We ran PBEsol ΔSCF on r2SCAN+rVV10 geometries on a surface Zn atom (bonded to 5 O; 3.2 Å below the adsorbate-free surface's top heavy atom) beside the adsorbed product of the step O-H* + O-AlMeCl* → (O)2AlCl* + CH4 (earlier: AlMe2Cl monomer binds at O-H and loses Me as CH4) on amorphous InGaZnO4 with 6.9 OH per nm² (coverage 0.86 per nm²) (remark: its lab check passed, but had no case like this; one small patch, and a learned potential made the glass; the surface is metastable, as it has a lower form; its calibration, in a metal, may not carry over; the product may have lower forms) and found that its binding energy E_b of the zinc 2p3/2 level with respect to the vacuum level of the surface without adsorbates (calibrated to one measured line) is 1025.93 eV.
When polar orthorhombic (Pca21) HfO2 with Mg on 3.12% of the cation sites and compensating vacancies on 1.56% of the O sites ((001) film at +2% biaxial strain, one quasi-random Hf31MgO63 cell, uniform polarization reversal with oxygen crossing the cation planes, through Pbcm) is calculated with r2SCAN+rVV10 (remark: this method missed its lab check; real films switch at far lower fields), the intrinsic coercive field from the maximum slope of the switching path, forward is 16.8 MV/cm and the ideal coercive field from the steepest point of the switching energy profile, backward is 16.8 MV/cm.
When a Ga atom (bonded to 4 O; 3.86 Å from the defect) at an O vacancy holding two H (charge 0; as two H on metals; the missing O was bonded to 2 Ga and 1 Zn; nearest metals Ga at 1.8 Å, Zn at 2.0 Å, Zn at 3.0 Å, Zn at 3.1 Å and Ga at 3.2 Å) in non-crystalline Ga-Zn oxide of metal composition Ga:Zn = 1:1 is calculated with r2SCAN (remark: not checked against measurements; a learned potential made the glass; includes a lasting rearrangement of the glass; with the core hole its sign may differ), the Ga 1s binding energy shift in the initial-state approximation, relative to the Ga mean in the pristine film is -0.02 eV and the initial-state chemical shift of the Ga 1s XPS binding energy from the same atom's defect-free value is -0.06 eV.
We ran HSE06 on Ga on Al's site next to Hf on Al's site in wurtzite AlN (space group P63mc) (charge 0, spin 1/2, about C1 symmetry, nucleus: N with 4 Al at 1.87 to 1.90 Å, 3.56 Å from the atom with the most spin) and found that its principal component of A(¹⁴N) with the smallest absolute value is 23.7 MHz, its principal component of A(¹⁴N) with the second-largest magnitude is 23.8 MHz, its A(¹⁴N) principal value (largest in magnitude) is 29.1 MHz and its core-polarization correction to the ¹⁴N Fermi-contact hyperfine coupling is -1.21 MHz.
When an O atom (bonded to 1 In, 1 Ga and 1 Zn at 1.91 to 2.10 Å) in amorphous multicomponent oxide with In, Ga and Zn cations in a mole ratio of 1:4:1 (defect-free, quenched sample 4) is calculated with r2SCAN with semicore states (remark: such values missed their lab check; a learned potential made the glass), the ¹⁷O C_Q is 5.05 MHz.
When a Ga atom (bonded to 5 O; 3.75 Å from the defect) at an O vacancy (charge 0; the missing O was bonded to 2 In and 2 Ga; nearest metals Ga at 1.3 Å, In at 1.9 Å, In at 2.2 Å, Ga at 2.6 Å and Ga at 3.6 Å) in non-crystalline In-Ga oxide of metal composition In:Ga = 1:1 is calculated with HSE06 on r2SCAN geometries (remark: such values missed their lab check; a learned potential made the glass), the ⁷¹Ga quadrupole coupling constant (C_Q) is -16.9 MHz.
When antipolar orthorhombic (Pbca) ZrO2 with Ca on 3.12% of the cation sites, compensating vacancies on 1.56% of the O sites and uncompensated vacancies on 3.12% of the O sites (stress-free, one quasi-random Zr31CaO61 cell) is calculated with r2SCAN+rVV10, the effective number of nearest neighbors of Ca is 6.0, the average length of bonds to Ca is 2.304 Å, the effective number of nearest neighbors of Zr is 6.5, the average length of bonds to Zr is 2.143 Å, the effective number of nearest neighbors of O is 3.4 and the average length of bonds to O is 2.144 Å.
When an O atom (bonded to 2 Ga; 3.71 Å from the defect) at an O vacancy holding one H (charge +1; as H on metal; the missing O was bonded to 3 Ga; nearest metals Ga at 1.7 Å, Ga at 2.1 Å, Ga at 2.3 Å, Ga at 3.3 Å and Ga at 3.3 Å) in a-Ga2O3 is calculated with LAK on r2SCAN geometries (remark: such values missed their lab check; a learned potential made the glass), the ¹⁷O C_Q is 5.61 MHz.
When an O atom (bonded to 3 Ga and 1 Zn; 2.70 Å from the defect) at an O vacancy (charge 0; the missing O was bonded to 3 Ga; nearest metals Ga at 1.5 Å, Ga at 1.9 Å, Ga at 2.2 Å, Ga at 3.1 Å and Zn at 3.4 Å) in non-crystalline Ga-Zn oxide of metal composition Ga:Zn = 2:1 is calculated with r2SCAN (remark: such values missed their lab check; a learned potential made the glass; includes a lasting rearrangement of the glass), the ¹⁷O C_Q is 2.30 MHz and the electric field gradient asymmetry parameter is 0.37.
We ran r2SCAN+rVV10 on SiHMe3 adsorbed on fluorinated bixbyite In2O3(111), with 3.4 bridging F per nm² (coverage 0.56 per nm², intact) (remark: at best metastable, as a reacted form is lower in r2SCAN+rVV10) and found that its Bader net charge on the adsorbed molecule or its fragments is 0.10 e and its VL shift upon adsorption is -0.54 eV.
We ran ωB97M-V/SMD//B3LYP-D4 on the first transition state in the aqueous oxidation of the Ge-Si bond of Ge(OH)3-SiH3 (a cluster model of SiGe) by H2O2 with F⁻ (3 further explicit waters, etchant at 1 mol/L, its parts already together, multistep oxidation; at this point: Si-F forms) and found that its Ge(central)–Si(leaving) Wiberg index is 0.90, its IAO atomic charge at the Ge centre is 1.28 e and its IAO atomic charge on the departing Si atom is 0.53 e.
When a surface Mo atom (bonded to 10 Mo, and to O of the adsorbate; 0.1 Å above the adsorbate-free surface's top heavy atom; one of 3 alike) beside intact adsorbed Hf(OiPr)4 on pristine Mo(110) (coverage 0.65 per nm²) is calculated with r2SCAN on r2SCAN+rVV10 geometries, the ground-state Bader charge of Mo is 0.26 e, the final-state Bader charge of Mo, including the core-hole charge is -0.18 e and the full span of initial-state Mo 3d5/2 XPS shifts within the set of like atoms (highest − lowest) is 0.18 eV.
When a surface Zn atom (bonded to 4 O, and to O of the adsorbate; 1.1 Å below the adsorbate-free surface's top heavy atom; one of 2 alike) beside the adsorbed product of the step OH* + EtOH → OEt* + H2O on hydroxyl-covered wurtzite-type ZnO(0001) bearing 5.6 bridge-bonded OH groups per square nanometer (coverage 0.92 per nm²) is calculated with PBEsol ΔSCF on r2SCAN+rVV10 geometries (remark: the slab has an unscreened polarization field; the slab's own field lowers the top's lines by roughly 0.2 eV against the substrate's; the product may have lower forms), the Zn 2p3/2 relative binding energy (substrate line set to zero) is 0.30 eV.
We ran r2SCAN+rVV10 on rev-vdW-DF2 geometries on an ordered monolayer of the carboxylic acid C9H18O2 (R-COOH → RCOO* + H*, R = octyl, H* on a surface anion) on pristine (110) surface of rutile TiO2 (remark: not checked against measurements; sensitive to the slab's thickness; a small difference, which magnifies errors) and found that its energy change per molecule added on taking the packing density from 2.61 to 3.49 per nm² (negative if energy is released) is -2.1 eV.
When the band of the symmetric C-H stretch of CH3 bonded to O (2 modes per cell) at the reacting site after the step N-H* + Si(nPr)(OMe)3 → N-Si(nPr)(OMe)2* + MeOH on (0001)-oriented β-Si3N4 with 6.0 NH2 and 6.0 NH surface species per nm² (1.5 nm² cell) is calculated with r2SCAN+rVV10 (remark: not checked against measurements; the product may have lower forms), the infrared intensity per cell for polarization perpendicular to the surface is 32 km/mol.
When interstitial Ni in α-Al2O3 (space group R-3c) (charge +3, spin 1/2, about Ci symmetry, nucleus: Ni with 6 O at 1.85 to 1.98 Å and 2 Al at 2.27 to 2.28 Å, part of the defect and with the most spin) is calculated with HSE06 (remark: transition-metal guests' couplings missed their lab check; much of the isotropic part may be the PAW potential's error; the orbital term is left out, and may be large), the principal component of A(⁶¹Ni) with the smallest absolute value is -85.8 MHz, the ⁶¹Ni A-tensor principal value (middle by magnitude) is 125 MHz, the largest-magnitude eigenvalue of the nickel-61 hyperfine coupling tensor is 139 MHz and the core-polarization contribution to the ⁶¹Ni isotropic hyperfine coupling constant is 77.0 MHz.